- La₃In₃Ga (P1̄, No. 2), neutral La vacancy (V_La) (8-fold site), 28-atom cell, from the pure elements: r2SCAN meta-GGA E_form 2.90 eV
- Ti2V3W (R-3m): HSE06 hybrid DFT volume 15.1 Å^3/atom
- ordered Hg₀.₂₅Cd₀.₇₅S (Amm2, No. 38): r2SCAN meta-GGA volume 25.6 Å^3/atom
- Pt₅PbSi (P4/mmm, No. 123), Bi substitutional on Si (Bi_Si), 1 in 4: r2SCAN meta-GGA density of states within about 0.4 eV of the Fermi energy 0.241 states/eV per atom
- Na₃VBr₆(100) slab (C2, No. 5), 10.1 Å film: r2SCAN meta-GGA (remark: doubtful: the cells may differ in a second way, such as a distortion that only some of them made, so their differences needn't come from the stated change) E_vac − E_CBM 5.88 eV
- Au₃Ag₇(110) slab (C2/m, No. 12), 7.8 Å film: r2SCAN+SOC (remark: doubtful: it includes the strain energy of another functional's geometry) surface energy per unit area 1.11 J m⁻²
- Tl₂ZnSiTe₄ (I4̄2m, No. 121): GGA-PBEsol (remark: without LO-TO splitting) maximum zone-center phonon frequency (no LO-TO splitting) 335 cm^-1
- CsKIn₂F₆ (R3, No. 146): r2SCAN+D3(BJ) computed energy gap 3.41 eV
- Ca₂MgPt₇P₃ (I4̄m2, No. 119), neutral P vacancy (V_P) (4-fold site), 26-atom cell: GGA-PBEsol density of states within about 0.4 eV of the Fermi energy 0.350 states/eV per atom
- Nb₂W₄Mo₃ (P3̄m1, No. 164): BLYP density of states within about 0.2 eV of the Fermi energy 0.531 states/eV per atom
- Ag₂Cu₃F₈(110) slab (C2/m, No. 12), 10.2 Å film: HSE06 hybrid DFT highest spin magnetic moment among all atomic sites 0.836 μB
- V4Fe5Al (P4/mmm): GGA-PBEsol density of states within about 0.2 eV of the Fermi energy 1.011 states/eV per atom, spin polarization ratio near the Fermi energy 60.28 %, Voigt–Reuss–Hill shear modulus 89.19 GPa, Hill-averaged Young's modulus 237.3 GPa, elastic modulus C11 345.2 GPa, elastic modulus C12 167.0 GPa
- CsHg (P1̄, No. 2), Zn substitutional on Hg (Zn_Hg) (9-fold site), 1 in 16: rev-vdW-DF2 (remark: doubtful: it includes the strain energy of another functional's geometry) substitution energy E_sub 0.65 eV
- Ru₄PdSi₅(101) slab (P4/mmm, No. 123), 11.4 Å film: r2SCAN meta-GGA computed energy gap 0.00 eV
- CaPtGe (P213), (001) surface, 6.4 Å film: r2SCAN meta-GGA surface energy per unit area 1.15 J m⁻²
- AgBi₂F₈ (C2/m, No. 12), neutral Bi vacancy (V_Bi), 33-atom cell: r2SCAN meta-GGA (remark: doubtful: the average over energy may be far from the value at the Fermi level itself, and can even change the other way) density of states within about 0.4 eV of the Fermi energy 0.176 states/eV per atom
- Hf₄GaSnN₂(112̄0) slab (P6̄m2, No. 187), 6.4 Å film: HSE12s computed energy gap 0.00 eV
- MgHg₄SeTe₄(010) slab (Imm2, No. 44), 4.6 Å film: HSE06 hybrid DFT (remark: doubtful: it includes the strain energy of another functional's geometry) surface energy per unit area 0.14 J m⁻²
- Nb₄AlSiC₂ (P6̄m2, No. 187), Ge substitutional on Si (Ge_Si), 1 in 4: r2SCAN+SOC density of states within about 0.4 eV of the Fermi energy 0.369 states/eV per atom
- WMo₃S₄Se₄ (P6̄m2, No. 187), neutral Se-on-S antisite (Se_S) (site 2 of 2), 36-atom cell, from the pure elements: r2SCAN+D3(BJ) E_form 0.42 eV
- LiTl₂SbCl₆ (C2/m, No. 12), Ti substitutional on Sb (Ti_Sb), 1 in 4: HSE06 hybrid DFT substitution energy E_sub -4.17 eV
- Ta₄W₃(010) slab (Cm, No. 8), 8.0 Å film: r2SCAN+SOC (remark: doubtful: it includes the strain energy of another functional's geometry) surface energy per unit area 3.50 J m⁻²
- Ru₂Ni₅Ge₂Si₂ (P3m1, No. 156), neutral Ru-on-Si antisite (Ru_Si) (11-fold site), 33-atom cell: HSE06 hybrid DFT density of states within about 0.4 eV of the Fermi energy 0.407 states/eV per atom
- B₄P₂AsSb (R3m, No. 160): PET-OMat-S (machine-learned potential) Voigt–Reuss–Hill shear modulus 111.8 GPa, Hill-averaged Young's modulus 260.6 GPa, elastic modulus C11 284.4 GPa, elastic modulus C12 55.76 GPa, elastic modulus C13 42.49 GPa, elastic modulus C33 318.4 GPa
- SrPdRhGe₂ (I4̄m2, No. 119), neutral Sr vacancy (V_Sr), 25-atom cell: r2SCAN meta-GGA density of states within about 0.4 eV of the Fermi energy 0.553 states/eV per atom
- Pt2Pd3Zn2 (C2/m): HSE06 hybrid DFT density of states within about 0.2 eV of the Fermi energy 0.365 states/eV per atom
- Ba₂LaHfO₆ (C2/m, No. 12), Nb substitutional on Hf (Nb_Hf), 1 in 4: GGA-PBEsol density of states within about 0.4 eV of the Fermi energy 0.757 states/eV per atom
- Zr₂Ni₄ZnAl(101̄0) slab (P3̄m1, No. 164), 7.0 Å film: r2SCAN meta-GGA surface energy per unit area 2.45 J m⁻²
- strontium aluminum niobate (Sr₂AlNbO₆) (I4/m, No. 87), neutral O vacancy (V_O) (site 2 of 2), 40-atom cell, from the pure elements: SevenNet-l3i5 (machine-learned potential) (remark: doubtful) E_form 5.45 eV
- pyrochlore bismuth platinate, As substitutional on Bi (As_Bi), 1 in 8: GGA-PBEsol substitution energy E_sub 0.69 eV
- Sc₂ZrN₃ (P3̄m1, No. 164), Mo substitutional on Zr (Mo_Zr), 1 in 4: BEEF-vdW substitution energy E_sub 3.04 eV
- LaFe3Ge2 (P63/mmc), neutral N interstitial, 36-atom cell, from the pure elements: r2SCAN meta-GGA E_form -0.41 eV